Calculated properties

According to r²SCAN on r²SCAN+rVV10 geometries, a Cl atom (in Cl3Si; bonded to Si, and to Cu of the surface) of reacted SiCl4 (split into Cl3Si (on Cu and O) and Cl (on Cu)) on clean Cu2O(111) surface (surface concentration Γ = 0.81 nm⁻²) (remark: another termination may be more stable; the surface is metastable, as it has a lower form; includes a rearrangement of the slab; other products may be lower; less sure, as electrons probably drifted into a level that the hole pulls down) has a Bader charge on core-ionised Cl, counting the hole's positive charge of -0.05 e and a ΔN_Bader of the adsorbate (core-hole state minus ground state, overestimates charge transfer) of 0.27.